Simulation summary

a-Si0.8Be0.2O1.8/4H-SiC was studied in dielectric-dependent PBE0 (remark: a learned potential made the glass), where its theoretical insulator band gap equals 9.291 eV.
Within r2SCAN+rVV10 with HSE06 band edges, monolayer PbI2 in contact with Sn (101) (remark: this method failed a lab check: a barrier's change between two contacts, against spectra) is found to have a p-SBH of 2.675 eV.
Within a dielectric-dependent hybrid with spin–orbit coupling, a LaScO3/La0.5Y0.5In0.25Lu0.75O3 heterostructure on La0.5Y0.5In0.25Lu0.75O3(001) is found to have a valence-band offset (LaScO3 minus La0.5Y0.5In0.25Lu0.75O3) of -0.258 eV, a theoretical bandgap of LaScO3 of 6.086 eV and a theoretical bandgap of La0.5Y0.5In0.25Lu0.75O3 of 5.881 eV.
NaErS2 (10-14) [R-3m]/BaS (100) [Fm-3m] was studied in r2SCAN+rVV10, where its ideal work of separation (W_sep) equals 0.44 J/m2, its shortest interatomic distance across the interface equals 2.96 angstrom and its dipole potential step across the interface equals 0.78 eV.